Relaxed structures from a DFT study of interstitial Co in HfZrO4 (P21)

They can include metastable forms and reference structures, such as a clean host or a free molecule. Learned potentials proposed many of the starting structures, and made any amorphous part.

A periodic cell (CoHf16O64Zr16, charge -1, net moment 2 μB), relaxed in HSE06:
97
Lattice="-0.0046 0 10.5321 10.0993 0 5.2652 -0.0023 10.1551 5.266" pbc="T T T"
O 2.19 0.687 1.889
Zr 1.103 2.551 2.371
O 2.884 3.308 3.32
O 0.142 1.28 3.834
O 5.212 1.264 3.831
O 0.251 6.383 3.862
O 0.129 3.809 4.13
O 7.866 0.684 4.524
O 2.835 0.786 4.525
O 2.866 5.78 4.548
Hf 3.861 2.562 5.063
Hf 1.157 0.061 5.404
Hf 1.156 5.066 5.581
O 7.137 3.197 5.906
O 2.178 3.27 5.988
O 2.185 8.325 5.975
O 9.89 1.214 6.434
O 4.825 1.257 6.447
O 4.847 6.338 6.462
O 4.838 3.811 6.653
O 2.144 0.72 7.187
O 7.194 0.686 7.175
O 2.171 5.813 7.221
O 7.231 5.787 7.155
Zr 6.222 2.532 7.696
Zr 6.233 7.585 7.718
Zr 1.168 2.541 7.762
Zr 1.156 7.629 7.765
Zr 3.852 0.004 8.043
Zr 8.909 0.001 8.037
Zr 9.009 5.03 8.016
Zr 3.865 5.067 8.081
Zr 3.846 10.137 8.062
O 2.899 3.23 8.579
O 7.903 3.22 8.584
O 2.865 8.319 8.619
O 7.922 8.32 8.586
O 0.151 1.258 9.101
O 5.221 1.258 9.095
O 5.229 6.328 9.098
O 0.158 6.375 9.127
O 0.199 3.808 9.298
O 5.248 3.8 9.296
O 0.181 8.909 9.313
O 5.205 8.855 9.341
O 2.849 0.733 9.799
O 7.892 0.704 9.811
O 2.851 5.762 9.824
O 7.947 5.817 9.793
Hf 3.882 2.516 10.329
Hf 8.929 7.608 10.338
Hf 8.89 2.511 10.351
Hf 3.814 7.552 10.393
Hf 6.283 5.066 10.649
Hf 6.185 10.131 10.686
Hf 1.168 4.985 10.858
O 2.173 3.194 11.171
O 7.228 3.254 11.22
O 7.254 8.345 11.223
O 2.189 8.475 11.208
O 4.855 1.254 11.719
O 9.889 1.291 11.737
O 4.977 6.342 11.689
O 9.882 6.356 11.774
O 4.877 3.793 11.898
O 9.919 8.87 11.937
O 9.908 3.809 11.976
O 4.863 8.861 11.957
O 2.454 6.145 12.318
O 7.208 0.711 12.432
O 7.24 5.768 12.447
Zr 1.185 7.717 12.948
Zr 6.224 2.519 12.976
Zr 6.261 7.617 12.973
Zr 4.025 5.088 13.277
Zr 8.932 5.088 13.362
Co 1.568 4.938 13.647
O 7.914 3.242 13.84
O 7.936 8.323 13.86
O 2.847 8.387 13.906
O 5.261 6.363 14.382
O 5.263 3.812 14.542
O 0.165 8.903 14.572
O 5.226 8.879 14.579
O 7.908 5.798 15.093
Hf 8.877 2.503 15.563
Hf 3.859 7.607 15.618
Hf 8.931 7.611 15.62
Hf 6.233 5.063 15.983
Hf 1.182 10.132 15.964
Hf 6.207 10.129 15.95
O 7.228 8.338 16.487
O 9.653 3.689 17.037
O 9.925 6.386 17.016
O 4.86 8.87 17.208
O 9.894 8.92 17.175
Zr 8.889 10.151 18.584

A periodic cell (CoHf16O64Zr16, charge +2, net moment 3 μB), relaxed in HSE06 with forces of up to 0.12 eV/Å left:
97
Lattice="-0.0046 0 10.5321 10.0993 0 5.2652 -0.0023 10.1551 5.266" pbc="T T T"
O 0.044 1.368 0.94
O 2.201 0.694 1.957
Zr 1.19 2.535 2.52
Zr 3.867 0.007 2.827
O 2.888 3.285 3.336
O 0.116 1.249 3.728
O 5.235 1.289 3.854
O 0.169 6.368 3.876
O 0.186 3.811 4.07
O 2.843 0.788 4.549
O 7.877 0.767 4.533
O 2.843 5.858 4.548
Hf 3.905 2.555 5.082
Hf 6.211 0.01 5.437
Hf 1.144 5.138 5.416
O 2.214 3.344 5.909
O 7.202 3.334 5.986
O 2.215 8.242 6.073
O 4.888 1.288 6.475
O 4.833 6.356 6.507
O 4.832 3.818 6.698
O 2.2 0.751 7.13
O 7.305 0.824 7.126
O 2.126 5.756 7.224
O 7.215 5.831 7.197
Zr 1.164 2.552 7.465
Zr 6.217 2.571 7.726
Zr 1.171 7.578 7.823
Zr 6.211 7.621 7.774
Zr 3.847 0.039 8.061
Zr 3.824 5.085 8.083
Zr 8.914 5.093 8.066
O 7.905 3.3 8.592
O 7.887 8.37 8.644
O 2.795 3.216 8.675
O 2.836 8.375 8.673
O 0.107 1.344 8.889
O 5.204 1.293 9.121
O 5.197 6.358 9.138
O 0.148 6.33 9.171
O 5.25 3.85 9.309
O 0.193 3.797 9.41
O 0.145 8.857 9.366
O 5.217 8.895 9.363
O 7.859 0.751 9.8
O 7.896 5.849 9.828
O 2.82 5.851 9.825
O 2.767 0.853 9.881
Co 1.394 2.317 10.034
Hf 8.871 2.55 10.313
Hf 4.051 2.595 10.397
Hf 3.86 7.619 10.388
Hf 8.878 7.621 10.384
Hf 6.234 5.119 10.714
Hf 1.195 10.113 10.654
Hf 1.141 5.182 10.765
O 7.217 3.297 11.228
O 2.308 3.383 11.309
O 2.188 8.358 11.293
O 7.24 8.404 11.297
O 9.956 1.282 11.573
O 4.886 1.285 11.744
O 4.859 6.369 11.764
O 9.892 6.383 11.772
O 9.865 3.841 11.907
O 4.894 3.837 11.953
O 4.846 8.916 11.985
O 9.937 8.904 12.011
O 7.247 0.776 12.432
O 7.229 5.841 12.458
O 2.17 5.874 12.476
Zr 6.235 2.56 13.004
Zr 6.198 7.639 13.019
Zr 1.163 7.663 13.043
Zr 8.89 0.001 13.3
Zr 3.846 5.093 13.345
Zr 8.887 5.102 13.338
Zr 8.852 10.11 13.352
O 7.91 3.309 13.875
O 7.878 8.364 13.924
O 2.788 8.482 13.993
O 5.206 6.373 14.405
O 5.234 3.84 14.595
O 0.131 8.904 14.633
O 5.212 8.912 14.6
O 7.875 5.838 15.095
Hf 8.776 2.53 15.617
Hf 3.903 7.609 15.644
Hf 8.877 7.621 15.673
Hf 6.194 5.115 15.991
Hf 1.249 9.921 16.039
Hf 6.224 10.145 15.987
O 7.223 8.38 16.548
O 9.882 6.392 17.051
O 4.852 8.893 17.234
O 9.918 8.909 17.244
O 9.955 3.838 17.258

A periodic cell (CoHf16O64Zr16, charge +5), relaxed in DD-RSH-CAM:
97
Lattice="-0.0046 0 10.5321 10.0993 0 5.2652 -0.0023 10.1551 5.266" pbc="T T T"
Zr 1.15 2.54 2.543
Zr 3.874 0.001 2.734
O 2.712 3.328 3.536
O 0.159 1.282 3.795
O 5.162 1.277 3.784
O 0.225 6.332 3.815
O 0.078 3.806 4.095
O 2.785 0.738 4.418
O 2.773 5.941 4.658
Hf 3.779 2.402 5.172
Hf 1.124 5.063 5.469
O 7.331 3.303 6.041
O 2.229 3.36 6.113
O 2.251 8.487 6.056
O 4.922 1.183 6.406
O 9.959 1.275 6.459
O 4.873 6.327 6.461
O 4.978 3.763 6.988
O 7.301 0.704 7.086
O 2.246 0.823 7.058
O 2.172 5.85 7.235
O 7.291 5.892 7.171
Zr 1.023 2.488 7.64
Zr 6.359 2.39 7.694
Zr 1.187 7.618 7.718
Zr 6.253 7.628 7.737
Zr 3.901 5.146 7.988
Zr 8.931 5.103 8.073
O 2.786 3.223 8.587
O 2.848 8.381 8.629
O 7.903 8.412 8.648
O 7.712 3.462 8.743
O 5.12 1.381 9.049
O 0.142 1.243 9.067
O 0.146 6.354 9.11
O 5.217 6.379 9.055
O 0.125 3.788 9.292
O 0.161 8.891 9.311
O 5.227 8.925 9.278
O 2.789 0.599 9.659
O 7.83 0.857 9.677
O 7.954 5.91 9.781
O 4.713 4.053 9.851
O 2.793 5.843 9.859
Hf 3.896 7.728 10.319
Hf 3.769 2.139 10.444
Hf 8.838 2.55 10.366
Hf 8.95 7.64 10.353
Hf 0.938 5.11 10.626
Hf 6.277 10.094 10.638
Hf 6.403 5.091 10.659
Hf 1.176 10.119 10.678
O 2.352 3.536 10.971
Co 3.619 4.846 11.116
O 7.161 3.323 11.284
O 7.273 8.346 11.263
O 2.234 8.389 11.275
O 4.763 6.194 11.57
O 4.988 1.211 11.712
O 9.918 1.266 11.661
O 9.913 6.355 11.736
O 9.836 3.805 11.938
O 4.903 8.79 11.913
O 9.945 8.895 11.925
O 2.403 1.086 12.172
O 4.672 3.802 12.253
O 2.376 5.603 12.324
O 7.309 0.827 12.387
O 7.182 5.844 12.424
Zr 6.232 2.509 13.043
Zr 6.282 7.644 13.044
Zr 1.194 7.658 13.029
Zr 3.86 10.102 13.222
Zr 8.856 5.093 13.329
Zr 8.95 10.138 13.298
Zr 3.855 5.044 13.758
O 7.83 3.341 13.924
O 2.904 8.298 13.86
O 7.893 8.395 13.916
O 5.26 6.382 14.434
O 0.216 8.869 14.564
O 5.242 8.954 14.563
O 5.111 3.791 14.867
O 7.869 0.788 15.014
O 7.911 5.849 15.088
Hf 8.896 2.486 15.601
Hf 8.924 7.633 15.641
Hf 3.896 7.697 15.661
Hf 1.132 10.13 15.938
Hf 6.311 10.123 15.943
Hf 6.298 5.058 16.055
O 7.313 8.442 16.549
O 9.951 6.385 17.035
O 10 3.818 17.227
O 4.908 8.873 17.198
O 9.967 8.894 17.22
Zr 8.89 10.127 18.553

A periodic cell (CoHf16O64Zr16, charge +4, net moment 1 μB), relaxed in DD-RSH-CAM with forces of up to 0.11 eV/Å left:
97
Lattice="-0.0046 0 10.5321 10.0993 0 5.2652 -0.0023 10.1551 5.266" pbc="T T T"
Zr 1.149 2.514 2.511
Zr 3.865 0.007 2.676
O 2.733 3.225 3.503
O 0.157 1.257 3.791
O 5.136 1.265 3.753
O 0.211 6.321 3.816
O 0.09 3.79 4.117
O 2.761 0.658 4.356
O 2.725 5.97 4.691
Hf 3.702 2.28 5.188
Hf 1.09 5.064 5.499
O 2.239 8.461 6.029
O 7.379 3.292 6.076
O 2.243 3.394 6.052
O 4.964 1.187 6.397
O 9.947 1.259 6.446
O 4.868 6.324 6.434
O 2.335 0.868 6.936
O 7.322 0.668 7.059
O 5.127 3.815 7.123
O 7.32 5.918 7.166
O 2.139 5.811 7.272
Zr 6.412 2.365 7.727
Zr 1.183 2.511 7.691
Zr 1.18 7.595 7.714
Zr 6.224 7.611 7.711
Zr 3.845 5.025 8.051
Zr 8.932 5.09 8.079
O 2.799 3.188 8.628
O 2.847 8.356 8.584
O 7.891 8.408 8.625
O 7.725 3.473 8.777
O 0.158 1.235 9.047
O 5.129 1.348 9.046
O 5.175 6.356 8.999
O 0.148 6.33 9.123
O 5.229 8.92 9.238
O 0.104 3.781 9.349
O 0.145 8.861 9.3
O 2.747 0.569 9.585
O 7.813 0.873 9.645
O 7.947 5.909 9.777
O 4.706 4.049 9.943
O 2.794 5.826 9.921
Hf 3.644 2.173 10.326
Hf 8.937 7.634 10.329
Hf 3.896 7.724 10.275
Hf 8.883 2.523 10.392
Hf 0.963 5.078 10.648
Hf 6.286 10.08 10.615
Hf 6.27 0.014 10.652
Hf 6.427 5.058 10.679
Hf 1.148 10.084 10.664
O 2.399 3.562 11.204
Co 3.671 4.892 11.209
O 7.262 8.335 11.238
O 7.213 3.306 11.302
O 2.232 8.377 11.256
O 4.83 6.258 11.488
O 9.937 1.233 11.665
O 4.935 1.293 11.663
O 9.885 6.352 11.745
O 4.9 8.799 11.878
O 9.936 8.882 11.904
O 9.884 3.784 11.99
O 2.364 1.038 12.116
O 7.289 0.821 12.358
O 4.838 3.971 12.361
O 2.444 5.679 12.409
O 7.209 5.837 12.422
Zr 6.223 2.503 13.027
Zr 1.223 7.624 13.018
Zr 6.263 7.607 13.022
Zr 3.892 10.093 13.197
Zr 8.945 10.107 13.29
Zr 8.861 5.072 13.352
O 2.91 8.308 13.838
O 7.795 3.345 13.948
Zr 3.813 4.968 13.881
O 7.895 8.355 13.885
O 5.233 6.352 14.411
O 0.207 8.853 14.534
O 5.254 8.938 14.531
O 7.865 0.78 14.977
O 5.034 3.748 15.027
O 7.89 5.838 15.096
Hf 8.892 2.465 15.587
Hf 8.893 7.602 15.642
Hf 3.903 7.684 15.646
Hf 1.112 10.1 15.918
Hf 6.286 5.024 16.104
O 7.296 8.466 16.516
O 9.969 6.359 17.029
O 4.893 8.899 17.155
O 9.971 8.865 17.209
O 10.012 3.808 17.256
Zr 8.898 10.129 18.52

A periodic cell (CoHf16O64Zr16, charge +3), relaxed in DD-RSH-CAM with forces of up to 0.13 eV/Å left:
97
Lattice="-0.0046 0 10.5321 10.0993 0 5.2652 -0.0023 10.1551 5.266" pbc="T T T"
O 2.222 0.665 1.953
Zr 1.196 2.499 2.485
O 2.886 3.286 3.288
O 0.008 1.251 3.563
O 5.246 1.27 3.835
O 0.143 6.374 3.886
O 0.167 3.808 4.084
O 2.814 0.824 4.512
Hf 3.916 2.533 5.061
Hf 6.251 0.007 5.428
Hf 1.131 5.155 5.409
O 2.264 3.405 5.865
O 7.199 3.365 6.024
O 2.255 8.219 6.145
O 4.933 1.277 6.443
O 4.828 6.335 6.517
O 4.823 3.8 6.727
O 2.272 0.757 7.057
O 7.371 0.892 7.091
O 2.12 5.767 7.224
O 7.24 5.876 7.183
Zr 1.184 2.519 7.321
Zr 6.206 2.563 7.735
Zr 1.158 7.575 7.849
Zr 6.228 7.611 7.805
Zr 3.856 0.022 8.04
Zr 3.812 5.098 8.067
Zr 8.91 5.089 8.078
Zr 3.863 10.144 8.107
O 7.839 3.364 8.631
O 2.647 3.145 8.691
O 7.853 8.44 8.693
O 0.216 1.385 8.777
O 2.781 8.416 8.755
O 5.149 1.286 9.101
O 5.166 6.349 9.122
O 0.131 6.294 9.172
O 5.174 3.842 9.317
O 0.098 8.823 9.413
O 5.205 8.88 9.404
O 0.211 3.751 9.512
O 7.798 0.766 9.777
O 2.802 5.849 9.814
O 7.849 5.912 9.818
O 2.694 0.969 9.904
Co 1.388 2.346 9.893
Hf 8.854 2.533 10.27
Hf 4.045 2.56 10.427
Hf 3.862 7.591 10.4
Hf 8.862 7.635 10.4
Hf 1.247 10.03 10.64
Hf 6.231 5.088 10.702
Hf 1.139 5.171 10.773
O 0.294 1.523 11.204
O 2.249 3.312 11.19
O 7.228 3.309 11.241
O 10.019 1.263 11.448
O 2.229 8.347 11.366
O 7.29 8.467 11.38
O 4.915 1.263 11.742
O 4.882 6.352 11.758
O 9.89 6.417 11.778
O 9.873 3.849 11.907
O 4.886 3.816 11.963
O 4.862 8.902 12.013
O 9.984 8.984 12.04
O 7.299 0.803 12.425
O 7.237 5.847 12.448
O 2.193 5.858 12.47
Zr 6.257 2.546 13.003
Zr 6.177 7.607 13.034
Zr 1.174 7.644 13.083
Zr 8.916 0.005 13.315
Zr 8.869 5.1 13.323
Zr 3.848 5.074 13.354
Zr 8.758 10.017 13.388
O 7.917 3.322 13.9
O 7.829 8.315 13.991
O 2.712 8.593 14.104
O 5.194 6.36 14.413
O 5.229 3.829 14.609
O 5.191 8.899 14.627
O 0.105 8.911 14.667
O 2.804 5.907 15.049
O 7.92 0.797 15.062
O 7.867 5.813 15.098
Hf 8.76 2.564 15.646
Hf 3.904 7.586 15.665
Hf 8.857 7.568 15.717
Hf 6.192 5.102 16.005
Hf 1.327 9.866 16.021
Hf 6.227 10.112 16.014
O 7.249 8.4 16.6
O 9.904 6.386 17.07
O 9.937 3.833 17.304
O 4.872 8.872 17.277
O 9.959 8.901 17.302

A periodic cell (CoHf16O64Zr16, charge +2, net moment 1 μB), relaxed in DD-RSH-CAM:
97
Lattice="-0.0046 0 10.5321 10.0993 0 5.2652 -0.0023 10.1551 5.266" pbc="T T T"
O 2.258 0.866 1.797
Zr 1.184 2.542 2.484
Zr 3.861 0.018 2.756
O 2.807 3.28 3.435
O 0.169 1.279 3.803
O 5.192 1.273 3.804
O 0.19 6.337 3.838
O 0.13 3.806 4.089
O 2.828 0.726 4.493
O 2.803 5.881 4.653
Hf 3.826 2.454 5.162
Hf 1.127 5.066 5.473
O 2.205 3.323 6.01
O 7.297 3.291 6.024
O 2.206 8.397 6.007
O 4.902 1.212 6.425
O 4.868 6.327 6.446
O 9.933 1.274 6.451
O 4.945 3.768 6.845
O 7.274 0.742 7.128
O 2.218 0.759 7.111
O 2.157 5.815 7.225
O 7.254 5.844 7.194
Zr 1.171 2.516 7.715
Zr 6.299 2.462 7.723
Zr 1.184 7.608 7.731
Zr 6.226 7.609 7.735
Zr 3.847 5.043 8.031
Zr 8.92 5.089 8.077
O 2.823 3.22 8.592
O 2.846 8.39 8.606
O 7.904 8.373 8.619
O 7.809 3.373 8.697
O 5.177 1.271 9.042
O 5.16 6.362 9.033
O 0.157 1.254 9.082
O 0.14 6.351 9.12
O 0.127 3.801 9.346
O 0.156 8.887 9.318
O 5.234 8.91 9.295
O 4.993 3.89 9.615
O 2.801 0.63 9.713
O 7.871 0.791 9.752
O 2.758 5.861 9.82
O 7.921 5.879 9.797
Hf 3.771 2.296 10.285
Hf 8.934 7.631 10.348
Hf 3.891 7.686 10.309
Hf 8.913 2.521 10.371
Hf 6.369 5.045 10.7
Hf 1.004 5.098 10.678
Hf 1.174 10.122 10.686
Hf 6.257 10.124 10.66
Co 3.676 4.842 11.102
O 2.3 3.422 11.195
O 7.257 3.296 11.287
O 2.222 8.376 11.256
O 7.27 8.375 11.251
O 4.876 6.314 11.591
O 4.902 1.277 11.687
O 9.926 1.253 11.691
O 9.905 6.357 11.74
O 4.892 8.838 11.916
O 9.936 8.892 11.942
O 9.907 3.802 11.976
O 4.896 3.89 12.21
O 7.255 0.764 12.415
O 2.242 5.763 12.435
O 7.237 5.838 12.444
Zr 6.229 2.524 13.034
Zr 1.211 7.599 12.999
Zr 6.248 7.606 12.997
Zr 3.861 10.089 13.248
Zr 8.893 5.076 13.341
Zr 8.926 10.146 13.311
Zr 3.83 5.053 13.645
O 7.851 3.319 13.921
O 2.889 8.299 13.867
O 7.891 8.37 13.883
O 5.236 6.357 14.402
O 0.182 8.875 14.577
O 5.231 8.902 14.576
O 5.147 3.793 14.797
O 7.884 0.764 15.035
O 7.895 5.84 15.092
Hf 8.897 2.499 15.612
Hf 8.896 7.629 15.627
Hf 3.887 7.657 15.659
Hf 6.252 10.142 15.95
Hf 6.263 5.06 16.025
Hf 1.131 10.121 15.954
O 7.257 8.401 16.519
O 9.897 6.361 17.019
O 9.955 3.81 17.24
O 4.876 8.889 17.205
O 9.948 8.874 17.212
Zr 8.91 10.134 18.555

A periodic cell (CoHf16O64Zr16, charge +2, net moment 3 μB), relaxed in DD-RSH-CAM with forces of up to 0.11 eV/Å left:
97
Lattice="-0.0046 0 10.5321 10.0993 0 5.2652 -0.0023 10.1551 5.266" pbc="T T T"
O 2.261 0.86 1.796
Zr 1.186 2.544 2.477
Zr 3.862 0.021 2.754
O 2.811 3.283 3.431
O 0.171 1.272 3.8
O 5.191 1.275 3.806
O 0.189 6.331 3.829
O 0.132 3.801 4.082
O 2.828 0.732 4.494
O 2.805 5.884 4.63
Hf 3.821 2.453 5.163
Hf 1.131 5.064 5.464
O 2.211 3.329 6.014
O 7.299 3.29 6.027
O 2.21 8.393 6.007
O 4.907 1.219 6.424
O 9.933 1.27 6.453
O 4.863 6.328 6.455
O 4.952 3.771 6.86
O 7.277 0.74 7.126
O 2.223 0.767 7.107
O 2.159 5.817 7.199
O 7.251 5.848 7.198
Zr 1.171 2.517 7.714
Zr 6.305 2.455 7.718
Zr 1.194 7.599 7.737
Zr 6.222 7.609 7.742
Zr 3.841 5.047 8.023
Zr 8.913 5.083 8.078
O 2.814 3.227 8.602
O 2.846 8.41 8.606
O 7.901 8.372 8.623
O 7.805 3.371 8.699
O 5.17 1.279 9.044
O 5.154 6.361 9.049
O 0.158 1.251 9.082
O 0.125 6.345 9.112
O 0.128 3.798 9.343
O 0.155 8.881 9.324
O 5.235 8.912 9.294
O 2.797 0.617 9.712
O 7.867 0.794 9.747
O 4.952 3.91 9.651
O 2.713 5.915 9.766
O 7.918 5.872 9.804
Hf 3.76 2.275 10.296
Hf 3.888 7.699 10.306
Hf 8.918 2.517 10.368
Hf 8.932 7.626 10.353
Hf 6.369 5.04 10.728
Hf 0.984 5.1 10.669
Hf 1.175 10.124 10.683
Hf 6.26 10.128 10.659
Co 3.651 4.856 11.056
O 2.273 3.382 11.205
O 7.278 3.297 11.291
O 2.228 8.385 11.261
O 7.27 8.377 11.254
O 4.885 6.339 11.627
O 9.929 1.25 11.692
O 4.904 1.271 11.688
O 9.908 6.352 11.732
O 4.893 8.854 11.912
O 9.941 8.882 11.95
O 9.913 3.801 11.971
O 4.956 3.889 12.227
O 7.263 0.757 12.407
O 2.267 5.752 12.4
O 7.245 5.848 12.45
Zr 6.243 2.516 13.041
Zr 1.216 7.592 12.996
Zr 6.238 7.611 12.995
Zr 3.859 10.093 13.243
Zr 8.889 5.073 13.335
Zr 8.93 10.138 13.312
Zr 3.855 5.05 13.646
O 7.859 3.32 13.926
O 2.891 8.299 13.861
O 7.886 8.373 13.889
O 5.246 6.359 14.415
O 0.185 8.867 14.58
O 5.227 8.906 14.573
O 5.141 3.8 14.81
O 7.883 0.767 15.03
O 7.894 5.833 15.099
Hf 8.898 2.496 15.614
Hf 8.889 7.625 15.625
Hf 3.888 7.657 15.659
Hf 6.255 10.138 15.949
Hf 6.263 5.061 16.034
Hf 1.128 10.112 15.96
O 7.255 8.396 16.524
O 9.898 6.361 17.015
O 9.943 3.812 17.235
O 4.875 8.887 17.205
O 9.953 8.87 17.217
Zr 8.912 10.128 18.558

A periodic cell (CoHf16O64Zr16, net moment 1 μB), relaxed in DD-RSH-CAM with forces of up to 0.16 eV/Å left:
97
Lattice="-0.0046 0 10.5321 10.0993 0 5.2652 -0.0023 10.1551 5.266" pbc="T T T"
O 2.22 0.803 1.884
Zr 1.205 2.572 2.442
Zr 3.879 0.051 2.772
O 2.871 3.295 3.378
O 0.199 1.276 3.807
O 5.23 1.296 3.815
O 0.18 6.355 3.827
O 0.201 3.822 4.062
O 2.868 0.763 4.542
O 7.906 0.763 4.522
O 2.843 5.871 4.582
Hf 3.884 2.528 5.127
Hf 1.194 0.002 5.42
Hf 6.264 0 5.428
Hf 1.18 5.073 5.455
O 2.202 3.293 5.978
O 7.273 3.303 5.977
O 2.226 8.393 6.009
O 4.91 1.268 6.441
O 9.951 1.285 6.441
O 4.895 6.376 6.481
O 4.885 3.812 6.688
O 7.283 0.733 7.152
O 2.209 0.763 7.154
O 2.19 5.816 7.18
O 7.243 5.826 7.193
Zr 1.182 2.529 7.71
Zr 6.273 2.532 7.701
Zr 6.234 7.621 7.742
Zr 1.221 7.588 7.753
Zr 8.943 0.002 8.05
Zr 8.916 5.077 8.078
Zr 3.865 5.026 8.153
O 2.878 3.235 8.579
O 7.986 3.259 8.584
O 7.917 8.367 8.617
O 2.859 8.454 8.614
O 5.22 1.227 9.062
O 0.167 1.27 9.079
O 0.085 6.351 9.076
O 5.202 6.371 9.122
O 5.43 3.696 9.238
O 0.147 3.809 9.309
O 0.174 8.883 9.349
O 5.242 8.921 9.32
O 2.631 6.069 9.732
O 2.841 0.737 9.781
O 7.915 0.756 9.797
O 7.898 5.844 9.795
Hf 3.917 2.5 10.275
Hf 8.938 2.536 10.336
Hf 3.875 7.708 10.334
Hf 8.931 7.613 10.357
Hf 1.002 5.104 10.654
Hf 6.225 5.056 10.669
Co 3.503 4.944 11.073
O 2.202 3.326 11.199
O 7.292 3.307 11.247
O 7.271 8.379 11.247
O 2.232 8.42 11.282
O 4.911 1.286 11.693
O 9.943 1.274 11.702
O 4.856 6.39 11.71
O 9.924 6.351 11.715
O 4.903 8.903 11.948
O 4.913 3.834 11.994
O 9.935 3.814 11.951
O 9.963 8.883 11.979
O 7.26 0.754 12.427
O 2.197 5.797 12.429
O 7.219 5.839 12.426
Zr 6.254 2.534 12.988
Zr 1.206 7.614 13
Zr 6.237 7.622 12.988
Zr 8.868 5.074 13.29
Zr 3.857 10.132 13.312
Zr 3.884 5.074 13.509
O 7.901 3.285 13.879
O 2.865 8.35 13.898
O 7.894 8.377 13.882
O 5.248 6.367 14.416
O 5.228 3.82 14.641
O 0.181 8.89 14.608
O 5.222 8.884 14.604
O 7.885 5.831 15.076
Hf 8.91 2.517 15.614
Hf 8.889 7.63 15.612
Hf 3.891 7.636 15.67
Hf 6.247 10.15 15.945
Hf 6.23 5.087 16.003
Hf 1.187 10.148 15.966
O 7.251 8.381 16.523
O 9.887 6.378 16.992
O 9.922 3.832 17.197
O 4.892 8.911 17.23
O 9.952 8.892 17.231
Zr 8.924 10.145 18.577

A periodic cell (CoHf16O64Zr16, charge -1), relaxed in DD-RSH-CAM with forces of up to 0.13 eV/Å left:
97
Lattice="-0.0046 0 10.5321 10.0993 0 5.2652 -0.0023 10.1551 5.266" pbc="T T T"
O 2.218 0.675 1.887
Zr 1.225 2.598 2.403
O 3.069 2.986 3.298
O 5.265 1.215 3.848
O 0.171 1.316 3.832
O 0.126 6.442 3.797
O 0.252 3.893 4.032
O 7.886 0.712 4.541
O 2.805 5.747 4.522
O 2.877 0.692 4.577
Hf 3.895 2.482 5.097
Hf 1.163 0.047 5.409
Hf 1.191 5.056 5.59
O 7.185 3.249 5.943
O 2.208 3.272 5.98
O 2.177 8.309 5.973
O 9.951 1.245 6.439
O 4.839 6.325 6.44
O 4.887 1.224 6.465
O 4.874 3.79 6.683
O 7.219 5.826 7.133
O 2.17 0.742 7.184
O 7.256 0.736 7.162
O 2.187 5.816 7.218
Zr 6.251 2.523 7.702
Zr 6.214 7.595 7.726
Zr 1.182 2.529 7.761
Zr 1.163 7.63 7.758
Zr 8.931 0.022 8.041
Zr 8.921 5.079 7.988
Zr 3.87 5.047 8.079
Zr 3.858 10.139 8.076
O 2.898 3.239 8.582
O 7.932 3.272 8.598
O 2.846 8.328 8.62
O 7.879 8.367 8.608
O 5.228 1.24 9.081
O 0.153 1.28 9.091
O 5.207 6.315 9.074
O 0.126 6.382 9.091
O 0.193 3.823 9.302
O 5.251 3.784 9.308
O 0.161 8.922 9.32
O 5.191 8.834 9.368
O 2.851 0.74 9.793
O 7.902 0.761 9.809
O 2.834 5.779 9.816
O 7.896 5.83 9.78
Hf 3.903 2.49 10.326
Hf 8.928 2.539 10.33
Hf 8.909 7.609 10.341
Hf 3.82 7.551 10.39
Hf 6.256 5.052 10.674
Hf 6.222 10.097 10.696
Hf 1.17 5.008 10.837
O 2.214 3.219 11.163
O 7.27 3.264 11.236
O 7.246 8.335 11.246
O 2.184 8.461 11.228
O 4.889 1.238 11.707
O 9.916 1.311 11.721
O 4.929 6.312 11.673
O 9.903 6.351 11.744
O 4.901 3.756 11.907
O 9.932 3.811 11.955
O 4.87 8.838 11.99
O 9.924 8.882 11.959
O 7.228 0.727 12.43
O 7.247 5.786 12.43
O 2.333 6.137 12.357
Zr 6.233 2.504 12.989
Zr 6.218 7.558 13
Zr 1.146 7.752 12.953
Zr 8.887 0.017 13.332
Zr 3.846 4.907 13.292
Zr 8.916 5.078 13.348
Zr 3.855 10.136 13.318
Co 1.38 5.093 13.552
O 7.912 3.261 13.863
O 2.809 8.406 13.914
O 7.883 8.375 13.868
O 5.168 6.317 14.353
O 5.254 3.781 14.578
O 0.132 8.933 14.593
O 5.196 8.86 14.612
O 7.858 5.838 15.05
Hf 8.905 2.52 15.599
Hf 3.843 7.575 15.599
Hf 8.898 7.623 15.592
Hf 6.199 5.059 15.95
Hf 1.195 10.131 15.973
Hf 6.229 10.119 15.95
O 7.233 8.357 16.505
O 9.896 6.399 16.969
O 9.721 3.732 17.072
O 4.868 8.864 17.235
O 9.885 8.943 17.188
